When a two-dimensional crystal of ZrTeSe4 [No. 10] (2 layers) is calculated with rev-vdW-DF2, the ionization potential is 5.85 eV.

We ran DFT (PBEsol) on Cs2MnF2Cl4(100) [No. 139] (3.4 Å film) and found that its ionization potential is 6.39 eV.

We ran DFT (PBEsol) on the (100) surface of PbSnSe2 [P4/nmm] (8.7 Å film) and found that its ionization potential is 4.41 eV.

When a two-dimensional crystal of RhTeBr [No. 156] (3 layers) is calculated with LDA+SOC (remark: doubtful), the ionization potential is 4.24 eV.

When a two-dimensional crystal of ordered Hf0.5Zr0.5S0.5Se1.5 [No. 8] (3 layers) is calculated with rev-vdW-DF2, the ionization potential is 5.83 eV.

We ran HSEsol on ordered NaIn0.5Ga0.5Se2(100) [No. 82] (16.8 Å film) and found that its ionization potential is 6.13 eV.

We ran DFT-LDA on IrPTe(001) [No. 198] (15.1 Å film) and found that its ionization potential is 5.17 eV.

When SrMgH4(010) [No. 36] (19.9 Å film) is calculated with DFT (PBEsol), the ionization potential is 4.72 eV.

When Si7C(100) [No. 121] (5.2 Å film) is calculated with HSE06 hybrid DFT, the ionization potential is 4.54 eV.

When BaSr2O3(100) [No. 71] (9.2 Å film) is calculated with HISS, the ionization potential is 3.99 eV.

We ran vdW-DF on the (010) surface of MgHgS2 [Pmc21] (7.0 Å film) and found that its ionization potential is 6.07 eV.

When a two-dimensional crystal of TiP2O6F2 [No. 164] (1 layer) is calculated with rVV10, the ionization potential is 7.96 eV.

When ScCrO4(110) [No. 141] (4.8 Å film) is calculated with PBEsol+SOC, the ionization potential is 5.33 eV.

When Ca4BiTe2I(100) [No. 139] (9.5 Å film) is calculated with r2SCAN meta-GGA, the ionization potential is 4.03 eV.

We ran r2SCAN meta-GGA on the (110) surface of CsNa2Bi [Fm-3m] (11.5 Å film) and found that its ionization potential is 2.36 eV.

When the (010) surface of Ag2GeS2Te [Imm2] (11.9 Å film) is calculated with HISS, the ionization potential is 5.84 eV.